Calculated properties

Calculations on the point defect Hg_Mg in rock-salt magnesia (charge 0, atom: Mg with 6 O at 1.98 to 2.12 Å, 4.3 Å from the defect) with PBEsol ΔSCF on r²SCAN geometries (remark: such values missed their lab check, which had only other elements; the frozen core may make Mg's shifts 10 to 20% too large) yield a ΔBE(Mg 2p) vs. defect-free bulk of -0.23 eV. Calculations on the Hᵢ-Mg_B associate in h-boron nitride [P6₃/mmc, #194] (at the measured lattice, charge 0, atom: Mg with 4 N at 1.91 to 2.16 Å and 1 H at 2.00 Å, part of the defect) with r²SCAN ΔSCF (remark: such values missed their lab check, which had only other elements; the frozen core may make Mg's shifts 10 to 20% too large) yield a Mg 2p core-level binding energy shift relative to substitutional Mg on the B site in charge state -1 of 2.46 eV, an initial-state contribution to the Mg 2p core-level shift relative to substitutional Mg on the B site in charge state -1 of 2.42 eV and a final-state relaxation contribution to the Mg 2p BE shift (reference: Mg on the B sublattice at charge -1) of 0.04 eV. With PBEsol ΔSCF on r²SCAN geometries, we obtain for the Mg_Ga-Al_Ga associate in wurtzite gallium(III) nitride [P6₃mc, #186] (charge -1, atom: Mg with 4 N at 2.03 to 2.04 Å, part of the defect) (remark: such values missed their lab check, which had only other elements; the frozen core may make Mg's shifts 10 to 20% too large) a Mg 2p core-level binding energy shift relative to substitutional Mg on the Ga site in charge state -1 of 0.05 eV.